{"formula": "ordered In0.5Al0.5P", "sg": "R3m", "case": "P = 8 GPa", "xc": "GGA-PBEsol", "lattice constant a [Å]": 3.893, "cell length c [Å]": 19.11, "density ρ [g/cm³]": 4.047, "mean nearest-neighbour distance [Å]": 2.340, "average of the 4 shortest interatomic distances from the P site [Å]": 2.388}
{"formula": "MoO9W2", "sg": "Cmmm", "case": "uniaxial strain ε = -0.8% along [001]", "xc": "GGA-PBE", "lattice constant a [Å]": 7.464, "lattice parameter b [Å]": 12.90, "cell length c [Å]": 3.799, "density ρ [g/cm³]": 5.518, "mean nearest-neighbour distance [Å]": 1.908, "smallest first-neighbour distance of molybdenum [Å]": 1.899}
{"formula": "Ag3W4", "sg": "Fmm2", "case": "uniaxial strain ε = -3% along [001]", "xc": "r²SCAN", "lattice constant a [Å]": 3.210, "lattice parameter b [Å]": 4.417, "cell length c [Å]": 31.85, "density ρ [g/cm³]": 15.57, "mean nearest-neighbour distance [Å]": 2.720, "smallest first-neighbour distance of silver [Å]": 2.730}
{"formula": "CuInSe2", "sg": "P-4m2", "case": "+1% uniaxial strain along [001]", "xc": "GGA-PBE", "lattice constant a [Å]": 4.159, "cell length c [Å]": 5.892, "density ρ [g/cm³]": 5.478, "mean nearest-neighbour distance [Å]": 2.501, "smallest first-neighbour distance of copper [Å]": 2.448, "longest Cu–neighbour distance in the first coordination sphere [Å]": 2.448, "lab value": "unstrained CuInSe2 (chalcopyrite, I-42d): density = 5.77 g/cm³"}
{"formula": "ordered SnS0.5Se1.5", "sg": "P3m1", "xc": "PBE+D3(BJ)", "lattice constant a [Å]": 3.797, "cell length c [Å]": 11.92, "density ρ [g/cm³]": 5.651, "mean nearest-neighbour distance [Å]": 2.686}
{"formula": "ordered Hf0.2Zr0.4Ti0.4N", "sg": "R-3m", "xc": "GGA-PBEsol", "lattice constant a [Å]": 3.119, "cell length c [Å]": 38.20, "density ρ [g/cm³]": 8.154, "mean nearest-neighbour distance [Å]": 2.185, "smallest first-neighbour distance of nitrogen [Å]": 2.141, "longest N–neighbour distance in the first coordination sphere [Å]": 2.278}
{"formula": "Ce2SnS5", "sg": "Pbam", "case": "-0.5% biaxial strain in the (100) plane", "xc": "LDA", "lattice constant a [Å]": 7.491, "lattice parameter b [Å]": 10.91, "cell length c [Å]": 3.942, "density ρ [g/cm³]": 5.763, "mean nearest-neighbour distance [Å]": 2.637, "smallest first-neighbour distance of sulfur [Å]": 2.557}
{"formula": "Li2O4W", "sg": "Fd-3m", "xc": "GGA-PBEsol", "lattice constant a [Å]": 8.437, "density ρ [g/cm³]": 5.789, "mean nearest-neighbour distance [Å]": 1.890, "smallest first-neighbour distance of oxygen [Å]": 1.795, "longest O–neighbour distance in the first coordination sphere [Å]": 1.795}
{"formula": "PbTe2Zn", "sg": "P-6m2", "case": "P = 1 GPa", "xc": "PBE+D3(BJ)", "lattice constant a [Å]": 4.271, "cell length c [Å]": 17.36, "density ρ [g/cm³]": 6.389, "mean nearest-neighbour distance [Å]": 2.774, "smallest first-neighbour distance of tellurium [Å]": 2.554, "longest Te–neighbour distance in the first coordination sphere [Å]": 2.993}
{"formula": "ordered Mg0.5Cd1.5CuO3", "sg": "P3m1", "case": "(0001) biaxial strain, ε = +1.6%", "xc": "r²SCAN", "lattice constant a [Å]": 3.620, "density ρ [g/cm³]": 5.883, "mean nearest-neighbour distance [Å]": 2.053, "smallest first-neighbour distance of copper [Å]": 1.868, "longest Cu–neighbour distance in the first coordination sphere [Å]": 2.111, "(0001) out-of-plane strain [%]": -1.889}
{"formula": "rock-salt GeS", "sg": "Fm-3m", "xc": "rev-vdW-DF2", "lattice constant a [Å]": 5.411, "density ρ [g/cm³]": 4.389, "mean nearest-neighbour distance [Å]": 2.705, "smallest separation between any germanium atom and another atom [Å]": 2.705, "lab value": "GeS (amorphous): density = 3.31 g/cm³"}
{"formula": "ordered Sc0.75In0.25N", "sg": "C2/m", "case": "(001) biaxial strain, ε = +1%", "xc": "GGA-PBEsol", "lattice constant a [Å]": 10.66, "lattice parameter b [Å]": 3.235, "cell length c [Å]": 5.496, "density ρ [g/cm³]": 5.443, "mean nearest-neighbour distance [Å]": 2.217, "smallest first-neighbour distance of indium [Å]": 2.303}
{"formula": "CoCrCuF6", "sg": "P42nm", "xc": "PBE+U", "lattice constant a [Å]": 4.816, "cell length c [Å]": 9.616}
{"formula": "Fe2HfO6Pb", "sg": "P4/mmm", "case": "P = 6 GPa", "xc": "GGA-PBEsol", "lattice constant a [Å]": 3.658, "cell length c [Å]": 7.453, "density ρ [g/cm³]": 9.879, "mean nearest-neighbour distance [Å]": 1.983, "average of the 12 shortest interatomic distances from the Hf site [Å]": 2.439}
{"formula": "FeSb3", "sg": "Im-3", "case": "uniaxial strain ε = -2.4% along [111]", "xc": "GGA-PBE", "lattice constant a [Å]": 9.157, "density ρ [g/cm³]": 7.290, "mean nearest-neighbour distance [Å]": 2.540, "smallest first-neighbour distance of antimony [Å]": 2.536, "longest Sb–neighbour distance in the first coordination sphere [Å]": 2.557, "average lateral strain [%]": 0.768, "lab value": "unstrained FeSb3 (skutterudite, Im-3): a = 9.212 Å"}
{"formula": "O6PbSrTi2", "sg": "Fm-3m", "xc": "GGA-PBE", "lattice constant a [Å]": 7.912, "density ρ [g/cm³]": 6.524, "mean nearest-neighbour distance [Å]": 2.142}
{"formula": "C5Si3Ti2", "sg": "P3m1", "case": "P = 5 GPa", "xc": "GGA-PBEsol", "lattice constant a [Å]": 3.143, "cell length c [Å]": 12.91, "density ρ [g/cm³]": 3.610, "mean nearest-neighbour distance [Å]": 1.904, "smallest first-neighbour distance of silicon [Å]": 1.848, "longest Si–neighbour distance in the first coordination sphere [Å]": 1.911}
{"formula": "Mo5W2", "sg": "C2/m", "case": "uniaxial strain ε = -1% along [001]", "xc": "GGA-PBEsol", "lattice constant a [Å]": 9.450, "lattice parameter b [Å]": 4.448, "cell length c [Å]": 5.152, "density ρ [g/cm³]": 13.05, "mean nearest-neighbour distance [Å]": 2.695, "smallest first-neighbour distance of molybdenum [Å]": 2.694}
{"formula": "CuInNi", "sg": "P3m1", "case": "P = 15 GPa", "xc": "GGA-PBEsol", "lattice constant a [Å]": 4.153, "cell length c [Å]": 10.25, "density ρ [g/cm³]": 10.29, "mean nearest-neighbour distance [Å]": 2.492, "smallest first-neighbour distance of copper [Å]": 2.510, "longest Cu–neighbour distance in the first coordination sphere [Å]": 2.977}
{"formula": "AlInMgO4", "sg": "R3m", "xc": "GGA-PBEsol", "lattice constant a [Å]": 3.285, "cell length c [Å]": 25.17, "density ρ [g/cm³]": 4.873, "mean nearest-neighbour distance [Å]": 1.944, "smallest first-neighbour distance of magnesium [Å]": 1.961, "longest Mg–neighbour distance in the first coordination sphere [Å]": 1.989}
{"formula": "HfTiSi2", "sg": "P21/m", "case": "+3% biaxial strain in the (100) plane", "xc": "GGA-PBE", "lattice constant a [Å]": 5.067, "lattice parameter b [Å]": 3.830, "cell length c [Å]": 6.963, "density ρ [g/cm³]": 6.943, "mean nearest-neighbour distance [Å]": 2.569, "smallest first-neighbour distance of silicon [Å]": 2.463}
{"formula": "CdGePbS4", "sg": "I-4", "case": "(001) biaxial strain, ε = +2.4%", "xc": "GGA-PBEsol", "lattice constant a [Å]": 6.711, "cell length c [Å]": 8.474, "density ρ [g/cm³]": 4.529, "mean nearest-neighbour distance [Å]": 2.365, "smallest first-neighbour distance of cadmium [Å]": 2.525, "longest Cd–neighbour distance in the first coordination sphere [Å]": 2.525}
{"formula": "Hf2TiSiO8", "sg": "I-4m2", "xc": "r²SCAN", "lattice constant a [Å]": 6.651, "cell length c [Å]": 6.172, "density ρ [g/cm³]": 6.824, "mean nearest-neighbour distance [Å]": 1.778}
{"formula": "O6Si2Sn", "sg": "C2", "xc": "GGA-PBE", "lattice constant a [Å]": 9.352, "lattice parameter b [Å]": 4.963, "cell length c [Å]": 5.760, "density ρ [g/cm³]": 3.365, "mean nearest-neighbour distance [Å]": 1.667, "conventional unit-cell parameter β [°]": 90.76}
{"formula": "rock-salt NTi", "sg": "Fm-3m", "case": "(111) biaxial strain, ε = +0.8%", "xc": "GGA-PBEsol", "lattice constant a [Å]": 4.221, "density ρ [g/cm³]": 5.466, "mean nearest-neighbour distance [Å]": 2.110, "smallest first-neighbour distance of titanium [Å]": 2.110, "longest Ti–neighbour distance in the first coordination sphere [Å]": 2.110, "(111) out-of-plane strain [%]": -0.558, "lab value": "unstrained NTi (Fm-3m): a = 4.23 Å; unstrained NTi (cubic, Fm-3m): density = 5.44 g/cm³ (theoretical (X-ray) density)"}
{"formula": "Ba2ZnMoO6", "sg": "Fm-3m", "case": "at 8 GPa", "xc": "GGA-PBE", "lattice constant a [Å]": 8.057, "density ρ [g/cm³]": 6.755, "mean nearest-neighbour distance [Å]": 2.127, "smallest first-neighbour distance of molybdenum [Å]": 1.924, "longest Mo–neighbour distance in the first coordination sphere [Å]": 1.924, "relative volume change [%]": -5.468, "lab value": "Ba2ZnMoO6 (Fm-3m) at ambient pressure: a = 8.103 Å"}
{"formula": "Pd2Au3Cu2Si3", "sg": "P2/m", "case": "-1.6% uniaxial strain along [010]", "xc": "GGA-PBEsol", "lattice constant a [Å]": 5.893, "lattice parameter b [Å]": 2.792, "cell length c [Å]": 9.507, "density ρ [g/cm³]": 11.13, "mean nearest-neighbour distance [Å]": 2.461, "smallest first-neighbour distance of copper [Å]": 2.374}
{"formula": "ordered Sn0.25Si0.75O2", "sg": "Cmmm", "xc": "GGA-PBEsol", "lattice constant a [Å]": 6.040, "lattice parameter b [Å]": 6.222, "cell length c [Å]": 5.673, "density ρ [g/cm³]": 5.156, "mean nearest-neighbour distance [Å]": 1.809, "smallest first-neighbour distance of silicon [Å]": 1.766}
{"formula": "HgPbSe2", "sg": "R-3m", "case": "P = 1 GPa", "xc": "r²SCAN", "lattice constant a [Å]": 4.218, "cell length c [Å]": 20.28, "density ρ [g/cm³]": 9.023, "mean nearest-neighbour distance [Å]": 2.929}
{"formula": "Ba2O6SnTi", "sg": "Pmm2", "case": "(100) biaxial strain, ε = +2.4%", "xc": "GGA-PBE", "lattice constant a [Å]": 4.050, "lattice parameter b [Å]": 8.361, "cell length c [Å]": 4.296, "density ρ [g/cm³]": 6.133, "mean nearest-neighbour distance [Å]": 2.164, "smallest first-neighbour distance of barium [Å]": 2.881}
{"formula": "Cr2Ga6Zr3", "sg": "Pmmn", "xc": "GGA-PBE", "lattice constant a [Å]": 5.363, "lattice parameter b [Å]": 8.786, "cell length c [Å]": 7.775}
{"formula": "ScSi2V", "sg": "Pmn21", "case": "(001) biaxial strain, ε = +1%", "xc": "GGA-PBE", "lattice constant a [Å]": 3.657, "lattice parameter b [Å]": 6.822, "cell length c [Å]": 5.024, "density ρ [g/cm³]": 4.029, "mean nearest-neighbour distance [Å]": 2.499, "smallest first-neighbour distance of silicon [Å]": 2.412}